First-principles data

Compound  System  Functional  Remark  C_Q (e²qQ/h) of ¹⁷O [MHz]  Quadrupolar asymmetry parameter ηQ
amorphous InGaZnO4 of low density (4.75 g/cm³)  O atom (of a hydroxyl; neighbours Ga at 1.90 Å (which has 4 O), Zn at 2.07 Å (5 O), In at 2.52 Å (5 O); H at 0.972 Å; 0.97 Å from the defect) at interstitial H (charge -1; as a hydroxyl; nearest metals Ga at 2.5 Å, Zn at 2.5 Å, Ga at 2.9 Å, Zn at 2.9 Å and Zn at 3.2 Å)  HSE06 on r2SCAN geometries  such values missed their lab check; a learned potential made the glass; metals trap two of the electrons, and in HSE06 such forms are almost never as stable as charge +1; includes a lasting rearrangement of the glass  -6.57  0.60